{"compound": "baddeleyite-type HfO2", "system": "N at the O position next to Y at the Hf position (N_O–Y_Hf), charge +3, spin 1/2, on the O site with 3 Hf at a mean 2.08 Å, about C1 symmetry, nucleus: Y with 6 O at 2.11 to 2.30 Å and 1 N at 2.95 Å, part of the defect, 2.95 Å from the atom with the most spin", "method": "PBEsol on HSE06 geometries", "remark": "the isotropic part lacks core polarization", "⁸⁹Y isotropic hyperfine coupling constant [MHz]": 0.85, "Y-89 axial HFCC b (A∥ = a_iso + 2b) [MHz]": -0.12}
{"compound": "a-TiSi2O6", "system": "reaction Si-O + NH3 → Si-NH2 + H-O of one molecule with one Si-O bond, one site chosen for a low-lying TS, bond length 1.64 Å, attacked Si neighbors: 4 O, leaving O neighbors: 1 Si + 1 Ti, Si–O–Ti angle: 140°", "method": "r2SCAN on r2SCAN+rVV10 geometries", "remark": "not checked against measurements; a learned potential made the glass; other bonds change too; the search is unsure in glasses with a metal", "insertion energy of the intact molecule from the gas phase to a site beside the bond in the empty glass [eV]": -0.99}
{"compound": "amorphous oxide of In and Zn in the atomic ratio 1:5", "system": "O atom (neighbours Zn at 2.00 Å (which has 4 O), Zn at 2.11 Å (4 O), In at 2.15 Å (6 O), In at 2.21 Å (5 O)), quenched structure 5, no defects, broadening of 1 eV, energy axis shifted so the ZnO peak matches experiment", "method": "LAK with a full core hole on r2SCAN geometries", "remark": "not checked against measurements; a learned potential made the glass", "O K-edge σ_abs at peak 1 of 2 [Mb]": 0.76, "σ_abs at O K-edge peak 2 of 2 [Mb]": 1.06}
{"compound": "amorphous oxide of In and Zn in the atomic ratio 1:3", "system": "metal atom (of those within 4 Å) whose 1s level changes most at interstitial H (charge +1)", "method": "LAK ΔSCF on r2SCAN geometries", "remark": "not checked against measurements; a learned potential made the glass; without the cell's charged background, about 0.2 eV higher per unit of positive charge; some sites include a lasting rearrangement of the glass", "site-averaged In 3d CLS (6 In sites, site BE minus mean In BE in the defect-free film) [eV]": 0.19, "lowest In 3d binding energy shift among 6 In sites with respect to the In average in the defect-free film [eV]": -0.23, "In 3d core-level binding energy shift relative to the In average in the defect-free film (maximum over 6 sites where the atom is In) [eV]": 0.43, "mean In 3d binding energy of the 3 sites bound to 5 O minus that of all In atoms in the defect-free film [eV]": 0.19, "mean In 3d binding energy of the 3 sites bound to 6 O minus that of all In atoms in the defect-free film [eV]": 0.20, "site-averaged Zn 2p CLS (25 Zn sites, site BE minus mean Zn BE in the defect-free film) [eV]": 0.24}
{"compound": "amorphous In-Ga-Zn oxide (In:Ga:Zn = 3:1:2)", "system": "O atom (neighbours Ga at 1.85 Å (which has 3 O), Zn at 1.95 Å (4 O), In at 2.08 Å (5 O); 3.04 Å from the defect) at an O vacancy with one H 2.2 Å away (charge 0; as H on metal; the missing O was bonded to 2 In and 1 Ga; the metals nearest to the vacant site are Ga at 1.7 Å, In at 2.0 Å, In at 2.4 Å, Ga at 3.4 Å and Zn at 3.5 Å)", "method": "r²SCAN", "remark": "a learned potential made the glass; this form is never the stable one in HSE06", "s-channel spin population in the atom's projector augmented-wave sphere [electrons]": 0.006, "atomic p spin population (PAW sphere) [electrons]": 0.042}
{"compound": "interstitial H in amorphous Ga-Sn oxide (Ga:Sn = 1:1)", "system": "Fermi level at the conduction band minimum, against ½H2", "method": "DD-PBE0", "remark": "a learned potential made the glass; not checked against measurements", "formation energy standard deviation among defect sites, charge +1 [eV]": 0.18, "standard deviation σ of the site-resolved formation energies at charge -1 (hydridic H only at charge -1) [eV]": 0.35}
{"compound": "hexagonal HfB2", "space_group": "P6/mmm", "system": "added Cr atom, kick-out configuration on an B site", "method": "r²SCAN", "magnetic moment on the Cr atom [μB]": 2.04, "relaxation volume [Å^3]": 25.9, "shortest chromium-boron distance [angstrom]": 1.95}
{"compound": "HfZrO4", "space_group": "Pc", "system": "N at the O position next to Ta at the Hf position (N_O–Ta_Hf), alloy with ordered site occupancies, energetically preferred defect structure taken separately for each charge", "method": "DD-r2SCAN", "remark": "not checked against measurements", "lowest eigenvalue of the elastic dipole tensor in charge state 0 (positive for lattice expansion) [eV]": -3.8, "intermediate eigenvalue of the elastic dipole tensor in charge state 0 (positive for lattice expansion) [eV]": -2.0, "largest eigenvalue of the defect force-dipole tensor at charge 0 (positive when the defect expands the lattice) [eV]": -1.2}
{"compound": "gas-phase protolysis TaCp(CO)4 + PH3 → Ta(PH2)(CO)4 + CpH", "method": "PBE0-D3(BJ)//ωB97X-D3(BJ)", "remark": "the same calculation in ωB97M-V missed its lab check on activation energies; the saddle lies below the separated products", "ΔH‡(298 K) relative to separated reactants on the singlet surface [kJ/mol]": 177.1}
{"compound": "α-Al2O3", "space_group": "R-3c", "system": "Ca at the Al position next to Si at the Al position (Ca_Al–Si_Al), lowest-energy configuration for each charge state", "method": "DD-r2SCAN", "remark": "the supercell may bias an open shell's anisotropy; not checked against measurements", "change in formation energy per unit tensile biaxial strain in the (001) plane for charge state +1 with the Fermi level at the valence band maximum [meV/%]": -191, "lowest slope of formation energy vs. tensile strain among defect orientations, uniaxial stress along [100], charge +1, Fermi level at the valence band maximum [meV/%]": -101, "maximum strain derivative of the defect formation energy over orientations, uniaxial tension along [100], charge state +1, Fermi level at the VBM [meV/%]": -45}
{"compound": "orthorhombic TiSi2", "space_group": "Cmcm", "system": "(1 0 0) surface plane, C49 structure, axes a < c < b, 15.9 Å slab relaxed in the 1×1 cell, cut through an atomic plane whose atoms are split between the two faces, 1 Ti + 1 Si per cell outermost on one face and 1 Ti + 3 Si per cell on the other, face with 1 Ti + 1 Si per cell outermost, Si atom 1.65 Å below the outermost atom", "method": "r²SCAN", "remark": "r2SCAN probably overstates the clean faces' magnetism", "outward displacement from the ideal bulk position [angstrom]": 0.05, "in-plane displacement from the bulk position [angstrom]": 0.05, "QTAIM atomic charge [e]": -0.54, "shortest Si-Si interatomic distance [angstrom]": 2.429, "magnetic moment on the atom [μB]": 0.01}
{"compound": "Ru(0001), with a quarter layer of O in hcp hollows (2×2)", "system": "O atom (bonded to S, and to Ru of the surface) of intact adsorbed SO2, coverage 0.99 per nm²", "method": "r2SCAN ΔSCF on r2SCAN+rVV10 geometries", "BE(O 1s) relative to the Fermi edge with single-line experimental calibration [eV]": 530.30}